Simulation summary

## Ta2GaC MAX phase
r²SCAN results
magnetic moment per atom: 0.00 μB per atom